First-principles data

With PBEsol on HSE06 geometries, we obtain for Re_Si in 4H-silicon carbide (4H polytype, charge +1, spin 1, on the quasi-cubic site of Si, about C3v symmetry, nucleus: C with 4 Si at 1.87 to 1.90 Å, 4.75 Å from the atom with the most spin, mean of 6 alike) an A_iso(¹³C) of 1.92 MHz, a dipolar part of the ¹³C hyperfine interaction, (A∥ − A_iso)/2 of 0.28 MHz and an integrated spin magnetization in the atom's Voronoi volume of 0.004 electrons.
With DD-PBE0 on HSE06 geometries, we obtain for Be on C's site next to Be on C's site in C (Fd-3m) (charge 0, spin 1, about C3v symmetry, nucleus: C with 4 C at 1.51 to 1.55 Å, 1.51 Å from the atom with the most spin, mean of 3 alike) an A_iso(¹³C) of -5.07 MHz, a dipolar part of the ¹³C hyperfine interaction, (A∥ − A_iso)/2 of 0.73 MHz and an integrated spin magnetization in the atom's Voronoi volume of 0.001 electrons.